Computed values

crystal, symmetry, method, result
Cd2B2O5, "P-1, no. 2", DFT (r2SCAN), shear modulus 33 GPa; Young's modulus 90 GPa
MgCdSi2As4, I-4, r2SCAN+rVV10, volume 23 Å³ per atom
Fe4AlGe, "P3m1, no. 156", r2SCAN+rVV10, largest atomic moment 2.79 μB; magnetisation 1.49 T; size of the spin polarisation at Fermi level 54 %; lead of parallel spins over the best other order 29 meV per magnetic atom
TbB, R-3m, r2SCAN+rVV10, volume 17 Å³ per atom
Ba3SrTa2O9, "P-3m1, no. 164", hybrid DFT (HSE06), calculated band gap 5.0 eV
BaInF5, P21/c, DFT (r2SCAN), energy of formation -3.4 eV per atom
HfS3, P21/m, r2SCAN+rVV10, volume 20 Å³ per atom
ScTaO4, "P21/c, no. 14", hybrid DFT (HSE06), calculated band gap 5.5 eV